Computed values

GGA-PBEsol run on C replacing Si at the (103)[010] STGB in C11b WSi2, 1 solute atom per 1.00 nm² (remark: not checked against measurements) finished: ΔW_sep per solute atom (Rice-Wang), solute at the most stable site of either fracture surface, negative for embrittlement = -1.18 eV
LAK on r2SCAN geometries run on amorphous phase of InGaZnO4 (3 K/ps quench), Ga atom (neighbours O at 1.89, 1.90, 2.00 and 2.13 Å; H at 1.64 Å; nearest metal Zn at 2.87 Å; 1.64 Å from the defect) at interstitial H (charge -1; as H on metal; nearest metals Ga at 1.6 Å, Zn at 1.8 Å, Zn at 2.5 Å, Ga at 2.6 Å and Zn at 2.7 Å) (remark: such values missed their lab check; a learned potential made the glass; usually not the lowest form at this charge) finished: C_Q(⁷¹Ga) = -9.2 MHz, asymmetry parameter of the nuclear quadrupole interaction = 0.52
PBEsol on HSE06 geometries run on alpha-Al2O3, V_O–C_O, charge -1, spin 1/2, about C1 symmetry, nucleus: Al with 4 O at 1.82 to 2.04 Å and 1 C at 1.88 Å, 3.63 Å from the atom with the most spin (remark: the isotropic part lacks core polarization) finished: a_iso(²⁷Al) = -8.97 MHz, axial part b of the aluminum-27 hyperfine interaction (A∥ = A_iso + 2b) = 3.61 MHz
r2SCAN+rVV10 run on free-standing HfO2 slab (parent phase: polar orthorhombic Pca21, orientation: (101), cation layers: 16), bulk polarization along c, pristine surfaces, named by the polarization of the unrelaxed slab (remark: not checked against measurements; the film left that phase as it relaxed, and what it became depends on the search; the phase may yet survive in DFT; a lower form may have been missed) finished: cation interlayer distance d_1,2, counted from the positive polar face = 1.718 angstrom, cation interlayer distance d_2,3, counted from the positive polar face = 1.916 angstrom, cation interlayer distance d_3,4, counted from the positive polar face = 1.947 angstrom, cation interlayer distance d_4,5, counted from the positive polar face = 1.869 angstrom, cation interlayer distance d_5,6, counted from the positive polar face = 1.821 angstrom, cation interlayer distance d_6,7, counted from the positive polar face = 1.961 angstrom
ωB97M-V/C-PCM//B3LYP-D4 run on Si–O scission by HF2⁻(aq) at the Si(OH)2-O linkage of the ring cluster Si(OH)2O(SiH2O)2 representing strained SiO2, associative pathway, 3 additional explicit waters, etchant concentration 1 mol/L (remark: this method missed its lab check; the change with temperature is unreliable) finished: decadic logarithm of the Eyring–Polanyi rate per bond in s⁻¹ at 80 °C with etchant at 1 mol dm⁻³ = 5.2
LAK on r2SCAN geometries run on amorphous oxide with a metal composition of In:Ga:Zn = 2:3:1, In atom (bonded to 5 O; 3.57 Å from the defect) at interstitial H (charge +1; as a hydroxyl; nearest metals Ga at 2.6 Å, In at 2.6 Å, Ga at 2.7 Å, In at 2.8 Å and In at 3.0 Å) (remark: such values missed their lab check, which had only other elements; a learned potential made the glass) finished: ¹¹⁵In nuclear quadrupole coupling constant (C_Q) = -198 MHz
HSE run on polar orthorhombic (Pca21) ZrO2 with La on 6.25% of the cation sites, Al on 6.25% of the cation sites and compensating vacancies on 3.12% of the O sites, stress-free, one quasi-random Zr28La2Al2O62 cell (remark: not checked against measurements; the polar phase is strongly distorted) finished: mean high-frequency relative permittivity = 4.50
PBE0-D3(BJ)/SMD//B3LYP-D4 run on the aqueous cleavage of the Si-C bond of Si(OH)2F-CH2SiH3 (a cluster model of SiC or SiCO) by HF, 3 further explicit waters, etchant at 1 mol/L, direct path with no adduct (remark: this method missed its lab check) finished: ΔG(separated reactants → reactant complex) at 25 °C = 14.4 kJ mol⁻¹, Gibbs energy of the transition state relative to the separated reactants (Si-F forms, Si-C breaks and 3 H transfers, 25 °C) = 155.4 kJ/mol, free energy of the product complex with respect to the isolated reactants at 25 °C = -66.3 kJ mol⁻¹